DFT results

Calculations on monolayer W₀.₇₅Mo₀.₂₅S₂ stacked on monolayer PtSeTe with r2SCAN+rVV10 yield a binding energy per unit area of 15.9 meV/Å², an interface spacing of 3.62 Å and an interface dipole Δ of 0.0876 eV.